[optB88-vdW] TiWAl (space group I4mm): volume = 15.9 A^3/atom